Calculated properties

* Zr3PtCu2Al3 (space group P-62m), (10-10) surface, 22.7 Å film: HSE12s work function φ 3.2 eV
* RuCu4Al5 (space group Cm), H_{i} (q = 0), 30-atom cell: r²SCAN electronic DOS in a window of about ±0.4 eV centered on the Fermi energy 0.287 states/eV per atom
* lutetium disilicate(010) (space group P2_1/c), 15.9 Å film: r²SCAN CBM depth below vacuum 2.3 eV
* Rb2AgCl7 (space group C2/m): PBEsol theoretical electronic band gap 0.7 eV
* Ag2V3S6Te(10-10) (space group P-62m), 14.1 Å film: r²SCAN electronic DOS in a window of about ±0.2 eV centered on the Fermi energy 0.290 states/eV per atom
* sodium metagallate, slab cut parallel to the (010) plane, about 7 Å thick: HISS CBM depth below vacuum 2.6 eV
* BaGa4O7 (space group P6_3/m): MACE-MPA-0 (machine-learned potential) elastic constant C44 55.91 GPa, Poisson's ratio νH in the Hill approximation 0.295, longitudinal wave velocity of the polycrystalline aggregate 6.118 km s⁻¹, isotropic aggregate VS 3.301 km s⁻¹, Debye temperature from elastic constants 462.7 K
* KBiTe2(11-20) (space group R-3m), 4.5 Å film: HSE06 avg. NN distance rNN 3.018 Å, slab thickness between the outermost nuclei 2.342 Å, minimum atomic pair distance r_min 2.855 Å